compound	space group	case	functional	remark	result
hydroxyl-covered m-HfO2(-111) with terminal OH at 2.3/nm², bridging OH at 2.3/nm² and H2O at 2.3/nm²	-	C atom (bonded to 2 H, O and C) of intact adsorbed EtOH, coverage 0.76 per nm²	HSE06 ΔSCF on r2SCAN+rVV10 geometries	its lab check passed, but had no case like this	C 1s core-level binding energy (CLBE, from the surface's pre-adsorption vacuum level, aligned to one measured peak) 292.04 eV
bare Ir(111) slab	-	surface Ir atom (bonded to 9 Ir, and to N of the adsorbate; 0.1 Å above the adsorbate-free surface's top heavy atom; one of 2 alike) beside the adsorbed product of the step Ti(NMe2)4 → Ti(NMe2)3* + NMe2*, coverage 0.98 per nm²	r2SCAN+rVV10	the product may have lower forms	shortest Ir–Ir bond length 2.63 Å; longest Ir–Ir bond length 2.80 Å; distance from surface Ir to the bonded N atom of the adsorbate 2.22 Å
one Sn atom on free-standing monolayer 1H-WS2 with a vacancy of one W and all its six S neighbours	-	where it lands	r2SCAN+rVV10	-	Bader charge of Sn -0.16 e; Hirshfeld spin moment of Sn 0.02 μB; net spin moment 2 μB; shortest Sn-W distance 3.00 Å
bare Ta(110) slab	-	Si atom (in C6H14NSi; bonded to N, and to 4 Ta of the surface) of reacted SiH3(NiPr2) (split into C6H14NSi (on Ta) and 3 × H (on Ta)), coverage 0.81 per nm²	r2SCAN+rVV10	other products may be lower	Si-N bond distance 1.71 Å; shortest Si(adsorbate)–Ta(surface) bond length 2.50 Å; length of the longest bond from silicon to surface tantalum 2.85 Å; z coordinate relative to the highest non-hydrogen atom of the slab without adsorbate 1.8 Å
β-Si3N4(0001) surface terminated with 6.0 NH2 and 6.0 NH per nm²	-	band of the wag of NH2 bonded to Hf and Si (mixed with the rock of NH2 bonded to Si; the 3rd highest in wavenumber of 4 such; one mode per cell) at the reacting site after the step N-H* + HfBr4 → N-HfBr3* + HBr, 1.5 nm² cell	rev-vdW-DF2	not checked against measurements; the product may have lower forms	infrared intensity per cell for polarization perpendicular to the surface 52 km/mol
Al2O3(0001) (α phase, clean surface)	-	surface Al atom (bonded to 5 O; 1.7 Å below the adsorbate-free surface's top heavy atom) beside the adsorbed product of the step WF5* → WF4* + F* (earlier: WF6 dissociates at its bond to F), coverage 0.73 per nm²	r2SCAN on r2SCAN+rVV10 geometries	the product may have lower forms	atoms-in-molecules (AIM) charge on Al in the ground state 2.49 e; q_Bader(Al) with the core hole (hole charge included) 2.95 e
hexagonal Ta2AlC	P63/mmc	vacancy-assisted Mo migration, on Al's site, paired with a vacancy of Al	r2SCAN meta-GGA	this method missed its lab check	Q at fixed vacancy concentration 1.44 eV
near-interface V_Si in a SiO2/Si0.75Ge0.25(110) stack (Si0.75Ge0.25 strained to Si)	-	6.7 Å into the Si0.75Ge0.25 from interface 1, at a site bonded to 2 Ge + 2 Si	HSE06 hybrid DFT	one site in one model; one charge is only metastable; this method missed its lab check	E_t − E_v (+1/0), Si0.75Ge0.25 -0.30 eV; trap level (+1/0) below E_C of Si0.75Ge0.25 1.19 eV; (+1/0) charge transition level above the VBM of amorphous SiO2 3.53 eV; trap depth below the conduction band of amorphous SiO2, +1/0 transition 3.94 eV; E_t − E_v (-2/-3), Si0.75Ge0.25 1.28 eV; trap level (-2/-3) below E_C of Si0.75Ge0.25 -0.39 eV